clean, unfunctionalized surface of amorphous HfO₂, RuO4 adsorbed, A = 1.19 nm² per cell | r²SCAN+rVV10 (remark: one patch of a glass that a learned potential made) | nearest-neighbour distance from the molecule's O to surface Hf 2.11 Å | nearest-neighbour distance from the molecule's Ru to surface O 1.95 Å | maximum Ru-O bond elongation upon adsorption 8 % | adsorbate net charge from Bader analysis -0.35 e